Simulation summary

1. NiPdSi$_2$ (space group P2$_1$/m): DFT-PBEsol (remark: doubtful: it includes the strain energy of another functional's geometry) formation energy from the elements -0.57 eV atom⁻¹
2. Y2Al2SiGe (space group Amm2), 1 + 1 superlattice: DFT (LDA) formation energy from the elements -0.72 eV atom⁻¹
3. ScVAlAs (space group Pm): DFT-PBE formation energy from the elements -0.41 eV atom⁻¹
4. GeBi2Te4, sheet: rev-vdW-DF2 formation energy from the elements -0.14 eV atom⁻¹
5. VS$_2$, 2D form: DFT (LDA) (remark: doubtful) formation energy from the elements -1.02 eV atom⁻¹
6. VWSi$_2$C$_4$ (space group P3m1), periodic 1/1 multilayer: PET-MAD-S 1.6 (machine-learned potential) formation energy from the elements 0.09 eV atom⁻¹
7. PtPdGe$_2$ (space group Pmc2$_1$): PET-OMAD-S (machine-learned potential) formation energy from the elements -0.52 eV atom⁻¹
8. SrTiO$_3$ (space group P4mm): DFT-PBE formation energy from the elements -3.16 eV atom⁻¹; vs expt.: SrTiO3 (Pm-3m): formation enthalpy -400.9 kcal/mol (298 K)